First-principles data

At the PBEsol level, the Co-Cu compound Co$_3$Cu (#59) shows a calculated bandgap energy of 0.00 eV.
According to PBEsol, zirconium copper germanide (Zr$_3$Cu$_4$Ge$_2$) (#157) has an electronic DOS in a window of about ±0.4 eV centered on the Fermi energy of 0.386 states/eV per atom.